Simulation summary

When a C atom (in C6H16NSi; bonded to H, N and 2 C; one of 2 alike) of reacted SiH3(NiPr2) (split into C6H16NSi (on Cu) and H (on Cu)) on bare Cu(100) (coverage 0.99 per nm²) is calculated with RPBE ΔSCF on r2SCAN+rVV10 geometries (remark: its lab check passed, but had no case like this; other products may be lower; the hole is probably overscreened in this small cell), the core-level C 1s binding energy (from the Fermi level, calibrated to one measured line) is 285.59 eV.